Zr2TiZn (P42/mmc, no. 131), constrained to the Zr2TiAu lattice | DFT-PBEsol | density of states within about 0.2 eV of the Fermi level: 1.009 states/eV per atom
WTlOBr4 (C2/m, no. 12), (100) plane strained biaxially by +0.8% | r2SCAN+rVV10 | density of states within about 0.2 eV of the Fermi level: 0.864 states/eV per atom | energy relative to the unstrained cell: 1.559 meV/atom | mean in-plane stress, positive in tension: 1.172 GPa
Hf2SSe2Te (P3m1, no. 156), constrained to the Ge2SSe2Te lattice | DFT (LDA) | density of states within about 0.2 eV of the Fermi level: 0.256 states/eV per atom
CuInGe (F-43m, no. 216) | DFT-r2SCAN | density of states within about 0.2 eV of the Fermi level: 0.226 states/eV per atom | mean Fermi velocity: 9.185 10⁵ m/s
CaMgAgY (F-43m, no. 216), +3.6% [110] uniaxial strain, lateral dimensions fixed | MS2 | density of states within about 0.2 eV of the Fermi level: 0.801 states/eV per atom | mean Fermi velocity: 4.286 10⁵ m/s
PdNO2F6 (Cmmm, no. 65), at 1.5 GPa | rVV10 | density of states within about 0.2 eV of the Fermi level: 0.620 states/eV per atom | spin polarisation near the Fermi level: -62.04 % | largest spin moment on one atom: 0.348 μB
ZnWF6 (R-3, no. 148) | WC | density of states within about 0.2 eV of the Fermi level: 1.723 states/eV per atom
LaAg2GeSi (I4mm, no. 107), (001) plane strained biaxially by +2.4% | DFT-HSE06 | density of states within about 0.2 eV of the Fermi level: 0.234 states/eV per atom | energy relative to the unstrained cell: 11.00 meV/atom | mean in-plane stress, positive in tension: 3.034 GPa
Rh5Sn (R32, no. 155) | rSCAN | density of states within about 0.2 eV of the Fermi level: 1.575 states/eV per atom
Ni3In2Ge (P6/mmm), -1.6% biaxial strain in the (11-20) plane | DFT-r2SCAN | density of states within about 0.2 eV of the Fermi level: 0.533 states/eV per atom | energy relative to the unstrained cell: 5.157 meV/atom | mean in-plane stress, positive in tension: -3.158 GPa
NbW4Mo (C2/m), +3% uniaxial strain along [010], other dimensions held | TPSS | density of states within about 0.2 eV of the Fermi level: 0.405 states/eV per atom
In3Al2N3As2 (R3m) | r2SCAN-L (remark: doubtful) | density of states within about 0.2 eV of the Fermi level: 0.099 states/eV per atom
Ti4PAsBiSb (P2/m) | SOGGA | density of states within about 0.2 eV of the Fermi level: 0.641 states/eV per atom
PtNiGe2Si2 (R-3m), -1.2% uniaxial strain along [0001] | HISS | density of states within about 0.2 eV of the Fermi level: 0.250 states/eV per atom | energy relative to the unstrained cell: 1.024 meV/atom | uniaxial stress, positive in tension: -1.960 GPa
YNi2Al (P63/mmc, no. 194) | PBEsol+SOC | density of states within about 0.2 eV of the Fermi level: 0.569 states/eV per atom
Hf2CoN (Cmcm, no. 63), -2.4% [010] uniaxial strain, lateral dimensions fixed | DFT-HSE06 | density of states within about 0.2 eV of the Fermi level: 0.338 states/eV per atom | energy relative to the unstrained cell: 8.808 meV/atom | uniaxial stress, positive in tension: -8.921 GPa